DFT results

BEEF-vdW run on Ba2Cu3O5 in Immm, No. 71, (010) surface, slab thickness = 7.9 Å finished: work function = 4.1 eV
HSE06 run on ZrPdSb in Pnma, No. 62, (001) surface, slab thickness = 11.9 Å finished: calculated band gap = 0.0 eV
HSE06 run on HfRhAl in Pnma, No. 62, (010) surface, slab thickness = 8.5 Å finished: work function = 4.5 eV
LDA run on Ca3Ga4Si2, thin (110)-oriented layer, ca. 8 Å thick, in the ordered crystal's own setting, outermost Ca sites occupied by Sr finished: density of states within about 0.2 eV of the Fermi level = 0.544 states/eV per atom
PBEsol run on VGa2Al8 in P-1, No. 2, (001) surface, slab thickness = 20.8 Å finished: mean distance to the nearest neighbour = 2.710 Å, distance between the film's outermost nuclei = 19.75 Å, shortest distance between two atoms = 2.678 Å
MACE-MPA-0 (machine-learned potential) run on MgNi2Al in P4/mmm, No. 123 finished: formation energy = -0.4 eV/atom
HSE06 run on ordered In0.5Al0.5P0.25Sb0.75 in P1, No. 1, tellurium at the antimony position (site 1 of 3), 1-in-12 replacement finished: calculated widest gap near the Fermi level = 0.704 eV, calculated gap between filled and empty levels = 0.000 eV
HSE06 run on Cu2CdSnTe4 in I-42m, No. 121, nickel at the copper position, 1-in-8 replacement (remark: doubtful) finished: net spin moment of the cell = 1 μB
HSE06 run on Ti4TaAl2C3 in R3m, B substituting for C (site 3 of 3), 1 in 12 (remark: doubtful: it includes the strain energy of another functional's geometry) finished: substitution energy = 1.5 eV
LDA run on BaCa2P2 in P-3m1, No. 164, (10-11) surface, slab thickness = 14.5 Å finished: electron affinity = 2.2 eV
PBEsol run on ordered In0.25Ga0.75As0.25Sb0.75 in R3m, No. 160, neutral interstitial hydrogen atom, simulation box of 32 atoms finished: density of states within about 0.4 eV of the Fermi level = 0.136 states/eV per atom
rev-vdW-DF2 run on ordered Al0.125In0.875Se in Cm, No. 8 finished: formation energy = -0.5 eV/atom
r²SCAN run on BaHfP2O8 in C2/m finished: volume = 15 Å³/atom
MACE-MPA-0 (machine-learned potential) run on ordered RuSi0.125Ge0.875 in R3, No. 146 finished: shear modulus (Hill average) = 89.55 GPa, Young's modulus (Hill average) = 228.9 GPa, highest zone-centre vibration of the computed cell = 385.4 cm⁻¹, energy of mixing from RuSi and RuGe in the P213 structure = 2.831 meV/atom, Poisson's ratio (Hill average) = 0.278, longitudinal speed of sound in a polycrystal = 5.492 km/s
HSE06 run on CrF5 in Pbcm, No. 57 (remark: doubtful) finished: calculated widest gap near the Fermi level = 2.916 eV
LDA run on PbSnSe2, freestanding sheet finished: calculated widest gap near the Fermi level = 0.714 eV, calculated gap between filled and empty levels = 0.714 eV
r²SCAN run on Nb2NiPt in C2/m, No. 12 finished: density = 11.97 g/cm³, mean distance to the nearest neighbour = 2.712 Å, lattice constant a = 9.087 Å, lattice constant b = 5.446 Å, lattice constant c = 6.674 Å, β of the conventional cell = 132.4 °
PBEsol run on In4PAs2Sb in I-4, neutral As interstitial, 32-atom cell, from the pure elements (remark: doubtful) finished: formation energy = 2.3 eV
DD-r²SCANH run on ordered Sn0.5Ge0.5SSe in P21/m, No. 11, indium at the tin position, 1-in-4 replacement (remark: doubtful) finished: calculated widest gap near the Fermi level = 0.402 eV, net spin moment of the cell = 1 μB
HSE06 run on MnS2 in R-3m finished: magnetic moment = 1.0 μB/atom
r²SCAN+D3(BJ) run on Sb2SSe2 in C2/m, No. 12 finished: volume = 26 Å³/atom
PBEsol run on Rh4Ni in I4/m, No. 87 finished: density of states within about 0.4 eV of the Fermi level = 1.494 states/eV per atom
PBEsol run on Ca2Rh2In7Sn in Pmm2, middle pair finished: density of states within about 0.4 eV of the Fermi level = 0.282 states/eV per atom
N12-SX run on RbTlI2 in R-3m, No. 166, (10-10) surface, slab thickness = 8.7 Å finished: electron affinity = 2.3 eV
PBEsol run on Cs5CuAs2 in R-3m, No. 166, (10-10) surface, slab thickness = 5.3 Å finished: ionization potential = 0.4 eV
HSE12+SOC run on TaZn2Al5 in C2/m, No. 12, nickel at the zinc position, 12.5% Ni doping finished: density of states within about 0.4 eV of the Fermi level = 0.285 states/eV per atom
SevenNet-0 (machine-learned potential) run on PtRhNiAl3 in I4/mmm, No. 139 finished: elastic Debye temperature = 248.5 K
optB86b-vdW run on CuInSiO4 in Imma, No. 74, bismuth at the silicon position, 1-in-6 replacement finished: net spin moment of the cell = 0.998 μB, largest spin moment on one atom = 0.345 μB
HISS run on NbGeTe4, neutral tellurium vacancy (next to 2 Nb and 3 Te) in a sheet, simulation box of 36 atoms (remark: doubtful: the cells may differ in a second way, such as a distortion that only some of them made, so their differences needn't come from the stated change) finished: density of states within about 0.4 eV of the Fermi level = 0.295 states/eV per atom
mBEEF run on Pd2AgGa in P4/mmm, No. 123, (110) surface, slab thickness = 8.2 Å finished: work function = 4.7 eV
PET-OMat-S (machine-learned potential) run on Ru5Rh in Cm, No. 8 finished: volume = 14 Å³/atom
r²SCAN run on TiNbO4 in I41md, (110) surface, 9.4 Å film finished: ionization potential = 4.9 eV